Calculated properties

monoclinic thallium silver telluride (Tl₃AgTe₂) (#14) by r²SCAN+rVV10 → energy separation between the two highest valence bands 0.00 eV
triclinic Ge₂S₅ (#2) by r²SCAN+rVV10 → energy separation between the two highest valence bands 0.08 eV
elpasolite ScNaK₂F₆ by r²SCAN → energy separation between the two highest valence bands 0.00 eV
orthorhombic strontium palladium fluoride (SrPdF₄) (#70) by r²SCAN → energy separation between the two highest valence bands 0.00 eV
rhombohedral actinium magnesium tin bromide (AcMgSnBr) (#166) by r²SCAN+rVV10 → energy separation between the two highest valence bands 0.00 eV
Rb2PbSnSb2 (P3m1) by r²SCAN+rVV10 → energy separation between the two highest valence bands 0.35 eV
orthorhombic lanthanum copper magnesium sulfide (LaCuMg₂S₄) (#63) by r²SCAN → energy separation between the two highest valence bands 0.01 eV
CsInSe2 (C2/c) by r²SCAN+rVV10 → energy separation between the two highest valence bands 0.00 eV
monoclinic AuSbSe₃ (#12) by r²SCAN+rVV10 → energy separation between the two highest valence bands 0.32 eV
orthorhombic In₃AsSe₂S (#31) by r²SCAN+rVV10 → energy separation between the two highest valence bands 0.04 eV
tetragonal CdBeGe₂As₄ (#82) by r²SCAN → energy separation between the two highest valence bands 0.00 eV
monoclinic ReBaO₄F (#12) by r²SCAN → energy separation between the two highest valence bands 0.00 eV